- O adsorbed on clean InP(110), coverage 4.1 nm⁻², reaction O(g) → O(surface), 1.47 nm² supercell: r2SCAN+rVV10 (remark: this method missed its lab check on metals; a rebuilt layer, which a real surface needn't reach) mean reaction energy between zero coverage and this coverage -5.91 eV
- monoclinic hafnium oxide (space group P2<sub>1</sub>/c), scandium–copper defect pair (Sc<sub>Hf</sub>–Cu<sub>i</sub>), spin-polarized, total moment 0 μB at charge state +2 and 1 μB at charge state +1: HISS + one-dimensional multiphonon theory with HSE06 coupling (remark: the host also self-traps holes; such values missed their lab check badly, and real capture can be far faster) direct MPE hole capture cross section at 300 K (initial charge +1) 2.3e-17 cm²
- added fluorine atom in amorphous Ru<sub>80</sub>P<sub>20</sub>, individual cell, minimum-energy site, local environment: Ru at 2.06, 2.11, 2.51, 2.61 Å: r²SCAN (remark: a learned potential made the glass) lowest of the three local vibrational mode (LVM) frequencies of F in the frozen host 152 cm⁻¹, F vibrational frequency (host atoms fixed, middle of three modes) 268 cm⁻¹, highest of the three normal-mode frequencies of fluorine in a rigid host 432 cm⁻¹
- iridium oxide (space group P4<sub>2</sub>/mnm), substitutional rhodium impurity at the oxygen site (Rh<sub>O</sub>): optB86b-vdW on r2SCAN geometries (remark: not checked against measurements) solution energy of Rh relative to bulk Rh and O<sub>2</sub> 6.40 eV
- Co diffusion along the coincidence interface of Cu(111) with O-terminated α-quartz SiO2(0001), matched at 4:1 surface cells, rotated by 0°, SiO2 strained by 2.8% and 2.8%: PBEsol (remark: the same calculation in r2SCAN missed its lab check; an idealized interface) ΔE<sub>seg</sub> (reference: most stable solute site in bulk Cu, negative = segregation favored) -0.03 eV
- otherwise H-covered Si(111), band of the B-H stretch of BH3 bonded to Si (the lower in wavenumber of 2 such; one mode per cell) at the reacting site after the step B2H6(g) → BH3* + BH3(g) (at two neighbouring top atoms (bare Si and bare Si)), 1.2 nm² cell: rev-vdW-DF2 (remark: the product may have lower forms) ⟨d⟩ of the stretching bonds 1.245 Å
- amorphous indium gallium zinc oxide with an atomic ratio of In:Ga:Zn = 1:1:4, O atom (bonded to 1 In and 3 Zn at 1.93 to 2.18 Å), pristine structure from quench run 5: r²SCAN (remark: such values missed their lab check; a learned potential made the glass) ¹⁷O quadrupole coupling C_Q (eQV_zz/h) -3.96 MHz, electric-field-gradient (EFG) asymmetry η 0.40
- ordered Mg<sub>0.125</sub>Zn<sub>0.875</sub>Se (space group F-43m), substitutional platinum impurity at the zinc site (Pt<sub>Zn</sub>), at the 4b lattice site of an ordered alloy, with 4 selenium neighbours averaging 2.47 Å from the site, grown to favour this defect most, with platinum at a chemical potential of -0.21 eV and zinc at -1.12 eV, taking the pure elements as zero: r2SCAN with HSE06 band edges (remark: not checked against measurements) energy of formation for net charge +1 with the electron chemical potential at the VBM 1.25 eV, energy of formation for net charge 0 with the electron chemical potential at the VBM 2.04 eV, energy of formation for net charge -1 with the electron chemical potential at the VBM 3.77 eV, energy of formation for net charge -2 with the electron chemical potential at the VBM 6.01 eV, formation energy (E<sub>F</sub> = E<sub>g</sub>/2) 2.04 eV